When the reaction Ru(tmm)(CO)3 → C7H5O3Ru* + H* (by C-H scission; Ru(tmm)(CO)3 = tricarbonyl(trimethylenemethane)ruthenium) at a full inhibitor layer of butylphosphonic acid (bound by BuPO3H2 → PC4H10O3* + ½ H2; 5.7 per nm²), less one molecule per cell, on bare Ru(0001) surface (10 Pa gas pressure, 1.57 nm² cell) is calculated with transition-state theory on rev-vdW-DF2//r²SCAN+rVV10 (remark: not checked against measurements; assumes that the H is carried off; the reference layer relaxed to a lower form; the top may be a constrained point on the way into the layer; with estimated vibrations), the log10 of net reaction events per site per second at 150 °C, disregarding competing reactions is -23.2, the log10 of net reaction events per site per second at 250 °C, disregarding competing reactions is -19.0 and the log10 of net reaction events per site per second at 350 °C, disregarding competing reactions is -16.2.

We ran transition-state theory on optB88-vdW//r²SCAN+rVV10 on the reaction RuCpEt(CO)2 → Ru(C5H5)Et(CO)* + CO (RuCpEt(CO)2 = dicarbonyl(cyclopentadienyl)(ethyl)ruthenium) at a full inhibitor layer of bis(dimethylamino)dimethylsilane (bound by SiMe2(NMe2)2 + H* → SiC4H12N* + C2H7N; 2.1 per nm²), less one molecule per cell, on amorphous SiO2 film surface with an areal OH density of 4.1/nm² (10 Pa gas pressure, 1.45 nm² cell) (remark: not checked against measurements; a product has no bond to the surface, and might desorb; from a constrained structure, not a true saddle; one patch of a glass that a learned potential made; the reference layer relaxed to a lower form; the slab has a lower form; with estimated vibrations) and found that its log10 of net reaction events per site per second at 150 °C, disregarding competing reactions is -19.9, its log10 of net reaction events per site per second at 250 °C, disregarding competing reactions is -16.2 and its log10 of net reaction events per site per second at 350 °C, disregarding competing reactions is -13.8.

We ran transition-state theory on r²SCAN+rVV10 on the reaction Ru(chd)(CO)2* + H2 → RuH(CO)2(chd·H)* (and then RuC8H10O2 leaves to the gas) on amorphous HfO2 with 6.7 OH per nm², carrying the product of Ru(chd)(CO)3 → Ru(chd)(CO)2* + CO (1.19 nm² cell, gas at 10 Pa) (remark: not checked against measurements; a higher saddle may lie on the way; a lower path may exist; one patch of a glass that a learned potential made) and found that its log₁₀ of the Arrhenius prefactor for the surface reaction starting from the adsorbed state, in s⁻¹, at 250 °C is 12.1 and its log10 of the forward rate constant from the adsorbed state (s⁻¹) at 250 °C is 4.1.

When the reaction Co(iPr-amd)2 → C16H33CoN4* + H* (by C-H scission; Co(iPr-amd)2 = bis(N,N'-diisopropylacetamidinato)cobalt) on bare Cu(111) surface (10 Pa gas pressure, 1.48 nm² cell) is calculated with transition-state theory on r²SCAN+rVV10 (remark: this method missed its lab check on sticking probabilities; a lower, reacted state exists; the adsorbed molecule has a nearly broken bond), the Arrhenius activation energy for reaction from the adsorbed state (250 °C) is 0.77 eV, the log₁₀ of the Arrhenius prefactor for the surface reaction starting from the adsorbed state, in s⁻¹, at 250 °C is 13.5 and the log10 of the forward rate constant from the adsorbed state (s⁻¹) at 250 °C is 6.1.

When the reaction Hf(NMe2)4 → C8H23HfN4* + H* (by C-H scission; Hf(NMe2)4 = tetrakis(dimethylamido)hafnium) at a full inhibitor layer of dichlorodimethylsilane (bound by SiMe2Cl2 → SiC2H6* + 2 Cl*; 2.0 per nm²), less one molecule per cell, on bare W(110) surface (in-plane cell area 1.48 nm²) is calculated with r²SCAN+rVV10, the C–H distance between the reacting atoms in the transition state is 1.63 Å, the H–W distance between the reacting atoms in the transition state is 1.90 Å and the C–W distance between the reacting atoms in the transition state is 3.08 Å.

When the reaction RuCp2 → Ru(C5H5)* + C5H5* (RuCp2 = bis(cyclopentadienyl)ruthenium) on native-oxide model for ruthenium consisting of a disordered RuO2 layer on Ru(0001) with 3.8 OH per square nanometre (10 Pa gas pressure, 1.57 nm² cell) is calculated with transition-state theory on optB88-vdW//r²SCAN+rVV10 (remark: r2SCAN+rVV10 missed its lab check on sticking probabilities; a lower path may exist; a structure isn't fully relaxed; its electronic state is in doubt; one patch of a glass that a learned potential made; the saddle may be that of another motion), the Arrhenius activation energy for reaction from the adsorbed state (250 °C) is 1.41 eV, the log10 of the forward rate constant from the adsorbed state (s⁻¹) at 250 °C is 0.1, the base-10 logarithm of the reverse rate coefficient in s⁻¹ at 250 °C is 5.4 and the log10 of forward reaction events per site per second at 250 °C, disregarding the reverse reaction is -2.7.

We ran r²SCAN+rVV10 on the reaction [C2H5O]* + Mo(cht)(CO)3 → [C2H5O]Mo(cht)(CO)2* + CO (Mo(cht)(CO)3 = tricarbonyl(cycloheptatriene)molybdenum) at a full inhibitor layer of ethanol (bound by EtOH → C2H5O* + ½ H2; 6.7 per nm²) on clean TiN(100) surface (in-plane cell area 1.78 nm²) (remark: not checked against measurements; from a constrained structure, not a true saddle; its electronic state is in doubt) and found that its activation barrier from the adsorbed state is 4.66 eV.

When the reaction HfCp(NMe2)3 → C11H22HfN3* + H* (by C-H scission, on the surface's metal atoms; HfCp(NMe2)3 = (cyclopentadienyl)tris(dimethylamido)hafnium) on (110) face of molybdenum with a half monolayer of atomic oxygen adsorbed in threefold hollow positions (2×1 periodicity) (in-plane cell area 1.12 nm²) is calculated with r²SCAN+rVV10 (remark: other bonds change too), the partial charge of the reacting C atom at the transition state from Bader analysis is 0.30 e and the partial charge of the reacting H atom at the transition state from Bader analysis is -0.25 e.